Calculated properties

The reaction O-H* + WF6 → O-WF5* + HF (first ligand exchange) on β-Si3N4(0001) with 6.0 OH and 6.0 NH per nm² (1.50 nm² cell) was studied in transition-state theory on rev-vdW-DF2//r2SCAN+rVV10 (remark: r2SCAN+rVV10 missed its lab check on barriers; a lower path may exist; other bonds change too), where its log10(k/s⁻¹) from the adsorbed state at 100 °C equals 0.0, its log10(k/s⁻¹) from the adsorbed state at 200 °C equals 2.7, its log10(k/s⁻¹) from the adsorbed state at 300 °C equals 4.5 and its log10(k/s⁻¹) from the adsorbed state at 400 °C equals 5.8.
Within transition-state theory on r2SCAN+rVV10, the reaction O-H* + CrO2Cl2 → O-CrO2Cl* + HCl (first ligand exchange) on hydroxylated (101) surface of α-cristobalite SiO₂, 4.9 OH nm⁻², all single silanols (periodic surface cell, 1.63 nm²) (remark: this method missed its lab check on barriers) is found to have a log10(k/s⁻¹) from the adsorbed state at 300 °C of 5.9 and a log10(k/s⁻¹) from the adsorbed state at 400 °C of 6.8.